Calculated properties

At the r2SCAN meta-GGA level, a mercury-for-indium substitution (next to 1 P and 3 Sb) in In3Ga3PSb5 in Cm, monoclinic (1 in every 9 substituted) shows a substitution energy of 0.93 eV.

According to r²SCAN+SOC, a boron-for-carbon substitution (next to 5 Hf and 1 Mo) in Hf3MoC4 in P-1, triclinic (1 in every 16 substituted) (remark: doubtful: it includes the strain energy of another functional's geometry) has a substitution energy of 0.77 eV.

According to HSE06 hybrid DFT, a copper-for-platinum substitution (13-fold site) in Pt2PdGe in Fmmm, orthorhombic (1 in every 16 substituted) (remark: doubtful: it includes the strain energy of another functional's geometry) has a substitution energy of 0.28 eV.

At the MACE-MPA-0+D3(BJ) (machine-learned potential) level, a tellurium-for-sulfur substitution (site 2 of 2) in Cd2Zn2S3Se in Fmm2, orthorhombic (1 in every 12 substituted) shows a substitution energy of 1.13 eV.

According to r2SCAN meta-GGA, an aluminum-for-tin substitution (12-fold site) in Y2Sn3Sb in I41/amd, tetragonal (1 in every 12 substituted) has a substitution energy of 0.61 eV.

At the r²SCAN+D3(BJ)-ATM level, a hydrogen-for-oxygen substitution (4-fold site) in A-type lanthanum sesquioxide (1 in every 27 substituted) shows a substitution energy of 5.93 eV.

At the PET-OMat-S (machine-learned potential) level, an aluminum-for-platinum substitution in VPt3 in Pm-3m, cubic (1 in every 24 substituted) shows a substitution energy of -0.92 eV.

At the DFT (PBEsol) level, a bismuth-for-phosphorus substitution in YCo2P2 in P-3m1, trigonal (1 in every 12 substituted) shows a substitution energy of 3.20 eV.

According to r2SCAN meta-GGA, a nickel-for-iridium substitution in B2 IrAl in Pm-3m, cubic (1 in every 16 substituted) (remark: doubtful) has a substitution energy of 0.86 eV.

At the DFT (PBEsol) level, a bromine-for-selenium substitution (site 3 of 3) in Sc5TeSe5 in P-1, triclinic (1 in every 15 substituted) shows a substitution energy of 0.63 eV.

At the r2SCAN meta-GGA level, a fluorine-for-oxygen substitution (next to 2 Nb) in NaBa3Nb2O9 in P-3m1, trigonal (1 in every 18 substituted) shows a substitution energy of -3.59 eV.

According to PET-OMat-S (machine-learned potential), a tantalum-for-vanadium substitution (site 2 of 4) in Nb3V8Al in P3m1, trigonal (1 in every 24 substituted) has a substitution energy of 0.46 eV.

According to r2SCAN meta-GGA, a phosphorus-for-sulfur substitution in AgCuS (copper silver sulfide) in Cmcm, orthorhombic (1 in every 8 substituted) has a substitution energy of 0.68 eV.

According to r²SCAN+D3(BJ)-ATM, a selenium-for-oxygen substitution (site 7 of 8) in SrZrP2O8 in P-1, triclinic (1 in every 32 substituted) (remark: doubtful: it includes the strain energy of another functional's geometry) has a substitution energy of 4.65 eV.

At the SOGGA11 level, an iron-for-germanium substitution in Hf3Ge2 in P4/mbm, tetragonal (1 in every 12 substituted) (remark: doubtful: it includes the strain energy of another functional's geometry) shows a substitution energy of 1.76 eV.

At the r2SCAN meta-GGA level, a scandium-for-yttrium substitution (next to 7 Pd) in Y4Pd3Cu in Pmm2, orthorhombic (1 in every 16 substituted) shows a substitution energy of 0.25 eV.